According to HSE06, the (11-20) AsI6MnTl surface [P312] (7.3 Å film) has a computed band gap of 2.90 eV.

According to PBEsol, CdHgMgTe3 [Cm] has a lowest optical phonon at the zone centre (negative if imaginary) of 27.37 cm⁻¹.

According to MACE-MPA-0 (machine-learned potential), Al2AsGaIn3Sb5 [P1] has a bulk modulus of 46 GPa.

According to LDA, a neutral Y vacancy in Y2GaSnGe [P21/m] (30-atom cell) has a density of states within about 0.4 eV of the Fermi level of 0.583 states/eV per atom.

According to PBEsol, a neutral Ga vacancy (site 1 of 3) in In3Ga3PAs5 [Pm] (24-atom cell, from the pure elements) (remark: doubtful) has a formation energy of 3.18 eV.

At the MACE-MPA-0 (machine-learned potential) level, half-Heusler NiSbTi shows a formation energy of -0.59 eV per atom.

At the HSE06 level, CGa2Mo2 [P6_3/mmc] shows a density of states within about 0.4 eV of the Fermi level of 0.318 states/eV per atom.

At the rVV10 level, SnGe3Te4 [Amm2] (remark: doubtful: it relaxed to a cell whose proportions differ from the given one's by over 8%) shows a density of states within about 0.4 eV of the Fermi level of 0.243 states/eV per atom, a highest zone-centre vibration of the computed cell of 151.7 cm⁻¹ and an energy of mixing from GeTe and SnTe in the I4/mmm structure of 7.901 meV/atom.

At the HSE06 level, the (110) surface of Li8Pb3 [C2/m] (4.0 Å film) (remark: doubtful: it includes the strain energy of another functional's geometry) shows a surface energy of 0.57 J/m².

According to MS-B86bl, the (100) surface of MgYAl4 [Immm] (8.9 Å film) has a density of states within about 0.2 eV of the Fermi level of 0.525 states/eV per atom.

At the r2SCAN level, the (10-10) Al2Co3Mo3 surface [R32] (4.0 Å film) shows a work function of 4.28 eV.

According to PBEsol, a (110) slab of CsS3Sn (about 7 Å thick, with Te for the outermost S) has an electron affinity of 3.38 eV.

At the PBEsol level, the (010) Bi2SeTe2 surface [P2_1/m] (4.3 Å film) shows a surface energy of 0.22 J/m².

According to PBEsol, O6SrV2 [C2/m] has a transverse speed of sound in a polycrystal of 3.284 km/s and an elastic Debye temperature of 462.5 K.

According to LDA (VWN), a (10-10) slab of IrLa2 (about 11 Å thick) has a density of states within about 0.2 eV of the Fermi level of 0.985 states/eV per atom.

At the DSH level, a N(O) center (next to 1 Se and 2 V) in H2O5SeV [P-1] (1 in 20) (remark: doubtful) shows a computed widest gap near the Fermi level of 3.297 eV.